Simulation summary

Q: What does PET-OMAD-S (machine-learned potential) give for CaLaAuCd (F-43m) (in the unit cell of CaLaAuZn)?
A: The arithmetic mean of the Voigt and Reuss shear moduli is 24.55 GPa, the Hill-averaged Young's modulus is 66.09 GPa, the single-crystal elastic constant C11 is 91.98 GPa, the single-crystal elastic constant C12 is 61.17 GPa, the single-crystal elastic constant C44 is 33.56 GPa and the isotropic Poisson ratio (VRH) is 0.346.

Q: What does GGA-PBEsol give for SrCaNb2O6 (Pmn2_1)?
A: The formation energy from the elements is -3.0 eV/atom.

Task: estimate the GGA-PBEsol result for Fe2Ni (Cmcm).
Answer: net magnetic moment μ 1.8 μB/atom

Q: What does GGA-PBEsol give for InGa5PSb5 (P3m1)?
A: The arithmetic mean of the Voigt and Reuss shear moduli is 28.71 GPa, the Hill-averaged Young's modulus is 72.73 GPa, the single-crystal elastic constant C11 is 92.30 GPa, the single-crystal elastic constant C12 is 33.78 GPa, the single-crystal elastic constant C13 is 27.40 GPa and the single-crystal elastic constant C33 is 106.4 GPa.

Q: What does LAK give for KTiSe2 (C2/c)?
A: The net magnetic moment μ is 0.2 μB/atom.

Task: estimate the GGA-PBEsol result for CoAg (R-3m) (+1.6% equibiaxial strain in (0001)).
Answer: a 2.714 Å, c-axis lattice parameter 13.16 Å, ρ 9.902 g/cm³, nearest-neighbor distance averaged over all atoms 2.695 Å, distance from cobalt to the closest atom in its first coordination shell 2.695 Å and maximum first-shell bond length around cobalt 2.714 Å

Task: estimate the r²SCAN+SOC result for Ba2UMnS6 (Fm-3m) (+0.5% uniaxial deformation along [110]).
Answer: net magnetic moment μ 0.5 μB/atom

Q: What does HSE06 hybrid DFT give for K2SI3Br3 (Fmm2) (ε_biax = +2.4% in the (001) plane, all other strains zero)?
A: The nearest-neighbor distance averaged over all atoms is 2.864 Å, the distance from iodine to the closest atom in its first coordination shell is 2.657 Å and the maximum first-shell bond length around iodine is 2.707 Å.

Q: What does LDA+SOC give for SnPt2SSe5 (P3m1) (+1% equibiaxial strain in (0001))?
A: The electronic DOS in a window of about ±0.2 eV centered on the Fermi energy is 0.158 states/eV per atom.

Q: What does DD-r²SCANH give for LaYO3 (R-3) (at 3 GPa)?
A: The calculated band-gap energy is 6.4 eV.

Task: estimate the AM05 result for La2BiAs (P4/mmm).
Answer: electronic DOS in a window of about ±0.2 eV centered on the Fermi energy 0.119 states/eV per atom

Task: estimate the r2SCAN meta-GGA result for Ti2TaCu6 (P6/mmm).
Answer: formation energy from the elements -0.1 eV/atom

Q: What does MACE-MPA-0 (machine-learned potential) give for BaCo2Si (Pmmn) (remark: without LO-TO splitting)?
A: The ω_max(Γ) is 370 1/cm.

Task: estimate the vdW-DF-C09 result for La2Ni2Au (Cmmm) (-1.6% equibiaxial strain in (001)).
Answer: electronic DOS in a window of about ±0.2 eV centered on the Fermi energy 0.801 states/eV per atom

Task: estimate the GGA-PBEsol result for Hf2Si (I4/mcm).
Answer: bulk modulus B_0 149 GPa

Q: What does PBE+U give for MnFeGeO4 (Imma)?
A: The net magnetic moment μ is 0.0 μB/atom.